Computed values

* zirconium in P6_3/mmc, under (10-10)[-12-10] shear, all other stress components relaxed: DFT-r2SCAN shear stress (true) at 1.4% applied shear strain 0.60 GPa, shear stress (true) at 3.5% applied shear strain 1.53 GPa, shear stress (true) at 5.2% applied shear strain 2.22 GPa, shear stress (true) at 6.1% applied shear strain 2.52 GPa, shear stress (true) at 7% applied shear strain 2.77 GPa, shear stress (true) at 7.9% applied shear strain 2.95 GPa
* IrO2 in P42/mnm, rutile-type structure, in shear on (010) along [001], other stresses relaxed: RPBE shear stress (true) at 1.4% applied shear strain 1.52 GPa, shear stress (true) at 3.5% applied shear strain 3.81 GPa, shear stress (true) at 7% applied shear strain 7.61 GPa, shear stress (true) at 10.5% applied shear strain 11.4 GPa, shear stress (true) at 14% applied shear strain 15.1 GPa, shear stress (true) at 17.5% applied shear strain 18.7 GPa
* NbN in Fm-3m, in shear on (111) along [-1-12], other stresses relaxed: RPBE (remark: in r2SCAN the structure is unstable, or nearly so, even before it's strained) shear stress (true) at 1.4% applied shear strain 1.79 GPa, shear stress (true) at 3.5% applied shear strain 4.80 GPa, shear stress (true) at 7% applied shear strain 10.0 GPa, shear stress (true) at 10.5% applied shear strain 14.5 GPa, shear stress (true) at 14% applied shear strain 17.3 GPa, shear stress (true) at 17.5% applied shear strain 18.7 GPa
* sodium chloride in Fm-3m, under (111)[11-2] shear, all other stress components relaxed: RPBE (remark: past the first instability in r2SCAN) shear stress (true) at 31.5% applied shear strain 2.89 GPa, shear stress (true) at 32.4% applied shear strain 2.91 GPa, shear stress (true) at 33.2% applied shear strain 2.93 GPa, shear stress (true) at 34.1% applied shear strain 2.94 GPa, shear stress (true) at 35% applied shear strain 2.94 GPa, shear stress (true) at 35.9% applied shear strain 2.95 GPa
* VN in Fm-3m, in shear on (001) along [110], other stresses relaxed: RPBE (remark: in r2SCAN the structure is unstable, or nearly so, even before it's strained) shear stress (true) at 38.5% applied shear strain 29.0 GPa, shear stress (true) at 42% applied shear strain 0.93 GPa
* gallium nitride in F-43m, under (111)[11-2] shear, all other stress components relaxed: DFT-PBEsol shear stress (true) at 1.4% applied shear strain 1.04 GPa, shear stress (true) at 3.5% applied shear strain 2.49 GPa, shear stress (true) at 7% applied shear strain 4.64 GPa, shear stress (true) at 10.5% applied shear strain 6.44 GPa, shear stress (true) at 14% applied shear strain 7.95 GPa, shear stress (true) at 17.5% applied shear strain 9.23 GPa
* RuSi in Pm-3m, under a constant hydrostatic pressure of 4 GPa, in shear on (110) along [001], other stresses relaxed, stress and strain counted from the hydrostatic state: DFT-r2SCAN (remark: past the first instability in r2SCAN) shear stress (true) at 35% applied shear strain 18.2 GPa
* scandium trialuminide in Pm-3m, L1_2 structure, at 4 GPa hydrostatic pressure, shear on (111) along [11-2], other stresses relaxed, stress and strain measured from the pressurized state: DFT-PBEsol shear stress (true) at 17.5% applied shear strain 7.56 GPa, shear stress (true) at 19.6% applied shear strain 7.68 GPa, shear stress (true) at 21% applied shear strain 7.64 GPa, shear stress (true) at 21.9% applied shear strain 7.51 GPa, shear stress (true) at 22.8% applied shear strain 7.28 GPa, shear stress (true) at 24.5% applied shear strain 6.56 GPa
* PtAl2 in Fm-3m, fluorite-type structure, in shear on (110) along [1-10], other stresses relaxed: DFT-r2SCAN (remark: past the first instability in r2SCAN) shear stress (true) at 35% applied shear strain 15.1 GPa, shear stress (true) at 38.5% applied shear strain 17.3 GPa, shear stress (true) at 42% applied shear strain 19.3 GPa, shear stress (true) at 42.9% applied shear strain 19.8 GPa
* silicon in P6_3/mmc, hexagonal-diamond structure, in shear on (10-10) along [-12-10], other stresses relaxed: DFT-r2SCAN shear stress (true) at 1.4% applied shear strain 1.03 GPa, shear stress (true) at 3.5% applied shear strain 2.56 GPa, shear stress (true) at 7% applied shear strain 4.98 GPa, shear stress (true) at 10.5% applied shear strain 6.96 GPa, shear stress (true) at 14% applied shear strain 8.68 GPa, shear stress (true) at 17.5% applied shear strain 10.0 GPa
* silicon carbide in P6_3mc, 6H polytype, pure shear stress on the (0001) plane in the [1-100] direction: DFT-r2SCAN shear stress (true) at 21% applied shear strain 29.8 GPa, shear stress (true) at 24.5% applied shear strain 32.2 GPa, shear stress (true) at 26.2% applied shear strain 32.9 GPa, shear stress (true) at 26.7% applied shear strain 32.9 GPa
* germanium in Fd-3m, periodically ordered alloy containing 1 Ga_Ge per 16 Ge lattice sites, cell formula Ge15Ga, SG F-43m, charge 0, shear plane (111), shear direction [11-2], other σij = 0: DFT-PBEsol shear stress (true) at 21% applied shear strain 4.67 GPa, shear stress (true) at 24.5% applied shear strain 4.74 GPa, shear stress (true) at 28% applied shear strain 4.67 GPa, shear stress (true) at 31.5% applied shear strain 4.47 GPa